First-principles data

B4 ZnO, Na replacing Zn, 1 in 18 / PBEsol (remark: doubtful) / net spin magnetisation per cell: 0.077 μ_B / highest spin magnetic moment among all atomic sites: 0.005 μ_B
Na2LaO6I in R-3, Cl replacing O, 1 in 18 / r2SCAN+D3(BJ)-ATM / net spin magnetisation per cell: 1 μ_B / highest spin magnetic moment among all atomic sites: 0.160 μ_B